Relaxed structures from a DFT study of a free-standing (101) film of 8 cation layers cut from polar orthorhombic (Pca21) Hf0.5Zr0.5O2; polar axis c, Hf and Zr in alternate planes, with 1 × (O²⁻ added on the positive face and O²⁻ taken off on the negative face) per 37 Å² cell

They can include metastable forms, forms that only their symmetry keeps from distorting, and reference structures, such as a clean host or a free molecule. Many lattices were held, and may come from another functional. Learned potentials proposed many of the starting structures, and made any amorphous part.

A film (8 Hf, 32 O and 8 Zr atoms), relaxed in r2SCAN+rVV10:
48
Lattice="5.0387 0 0 0 7.3042 0 0 0 27.9" pbc="T T F"
O 1.698 5.848 6.979
O 2.175 2.258 7.499
O 4.654 1.292 7.579
Hf 1.3 0.347 7.832
Zr 1.295 4.064 7.766
O 4.46 4.203 8.352
Zr 3.724 2.207 9.147
O 2.785 0.258 9.32
O 0.449 6.661 9.371
O 2.304 4.067 9.473
Hf 3.767 5.69 9.79
O 0.519 2.116 10.033
Zr 1.339 0.41 11.155
O 2.823 2.05 11.201
O 4.631 4.624 11.192
O 2.286 5.733 11.289
Hf 1.418 3.722 11.438
O 4.497 7.296 11.756
O 0.519 2.428 12.714
Zr 3.731 5.772 13.02
O 2.218 0.139 13.075
O 2.761 3.754 13.082
Hf 3.693 1.796 13.175
O 0.575 5.265 13.587
O 4.492 0.293 14.36
Zr 1.346 3.769 14.792
O 2.243 1.778 14.914
O 2.826 5.448 14.94
Hf 1.306 7.091 14.958
O 4.505 3.025 15.086
O 0.489 5.561 16.167
Zr 3.639 1.85 16.503
O 0.431 0.905 16.752
O 2.226 3.559 16.783
Hf 3.688 5.183 16.845
O 2.767 7.129 16.755
O 4.564 3.46 17.777
Zr 1.264 7.221 18.219
O 2.752 1.629 18.543
O 4.612 6.104 18.632
O 2.188 5.308 18.721
Hf 1.294 3.336 18.774
O 0.528 1.422 19.5
Hf 3.777 1.813 20.232
Zr 3.647 5.303 20.194
O 0.003 3.88 20.383
O 2.579 3.438 20.495
O 3.402 7.256 20.921
